First-principles data

## Ru₇Co intermetallic in Im3̄m
DFT-LDA results
remark: doubtful
density of states within about 0.2 eV of the Fermi level: 2.256 states/eV per atom

## NbZrCaPbO₆ in F4̄3m
GGA-PBEsol results
density of states within about 0.2 eV of the Fermi level: 0.323 states/eV per atom

## MgAg₂ intermetallic in Fd3̄m
GGA-PBEsol results
density of states within about 0.2 eV of the Fermi level: 0.398 states/eV per atom
shear modulus (Hill average): 29.83 GPa
Young's modulus (Hill average): 80.08 GPa
elastic constant C11: 110.2 GPa
elastic constant C12: 71.76 GPa
elastic constant C44: 40.09 GPa

## rock-salt NbC in Fm3̄m, at a pressure of 10 GPa
GGA-PBEsol results
density of states within about 0.2 eV of the Fermi level: 0.344 states/eV per atom
mean Fermi velocity: 8.524 10⁵ m/s
enthalpy relative to the zinc blende structure: -825.0 meV/atom

## MnCoPt₃Fe₃ intermetallic in P4̄m2
GGA-PBE results
density of states within about 0.2 eV of the Fermi level: 0.701 states/eV per atom
spin polarisation near the Fermi level: -33.65 %
largest spin moment on one atom: 3.530 μB

## SmNiFeIn₂ intermetallic in I4̄m2
GGA-PBEsol results
density of states within about 0.2 eV of the Fermi level: 2.457 states/eV per atom
spin polarisation near the Fermi level: 65.05 %
largest spin moment on one atom: 5.410 μB

## NbSSe, 2D slab, +2% equibiaxial in-plane strain
GGA-PBEsol results
density of states within about 0.2 eV of the Fermi level: 0.936 states/eV per atom
energy relative to the unstrained cell: 10.05 meV/atom
mean in-plane stress, positive in tension: 2.545 N/m

## Fe₂PdMn intermetallic in P3m1, under biaxial strain of +2% in the (0001) plane, other dimensions fixed
GGA-PBEsol results
remark: not the ground state; doubtful
density of states within about 0.2 eV of the Fermi level: 1.319 states/eV per atom
mean Fermi velocity: 2.373 10⁵ m/s
spin polarisation near the Fermi level: -18.84 %
largest spin moment on one atom: 2.487 μB
energy relative to the unstrained cell: 19.46 meV/atom
mean in-plane stress, positive in tension: 9.906 GPa

## VWS₄ (vanadium tungsten sulfide) in Cm, constrained to the NbWS₄ lattice
r2SCAN+rVV10 results
density of states within about 0.2 eV of the Fermi level: 0.436 states/eV per atom

## VTaSe₄ (vanadium tantalum selenide) in P6̄m2, biaxial ε_∥ = +0.8%, (0001) plane
GGA-PBEsol results
density of states within about 0.2 eV of the Fermi level: 0.629 states/eV per atom
spin polarisation near the Fermi level: -23.06 %
largest spin moment on one atom: 1.109 μB

## half-Heusler CoNbSb in F4̄3m, biaxial ε_∥ = +2.4%, (001) plane
DFT-LDA results
remark: doubtful: the average over energy may be far from the value at the Fermi level itself, and can even change the other way
density of states within about 0.2 eV of the Fermi level: 1.535 states/eV per atom

## ordered W₀.₅Mo₀.₅N in P6̄m2
RPBE results
density of states within about 0.2 eV of the Fermi level: 0.567 states/eV per atom

## MoB₂ (molybdenum boride) in P6/mmm, constrained to the VB₂ lattice
vdW-DF-cx results
density of states within about 0.2 eV of the Fermi level: 0.400 states/eV per atom
mean Fermi velocity: 7.432 10⁵ m/s

## NbO₂ (niobium oxide) in I4₁/amd, biaxial ε_∥ = -1%, (110) plane
GGA-PBEsol results
density of states within about 0.2 eV of the Fermi level: 0.240 states/eV per atom
energy relative to the unstrained cell: 2.248 meV/atom
mean in-plane stress, positive in tension: -2.800 GPa

## FeCoNi intermetallic in Amm2, biaxial ε_∥ = +3%, (001) plane
GGA-PBEsol results
density of states within about 0.2 eV of the Fermi level: 0.967 states/eV per atom
spin polarisation near the Fermi level: -65.28 %
largest spin moment on one atom: 2.500 μB
mean in-plane stress, positive in tension: 8.814 GPa

## Co₂Ni₃Cu₃ intermetallic in P4mm, biaxial ε_∥ = +2%, (110) plane
GGA-PBEsol results
remark: doubtful: the average over energy may be far from the value at the Fermi level itself, and can even change the other way
density of states within about 0.2 eV of the Fermi level: 1.067 states/eV per atom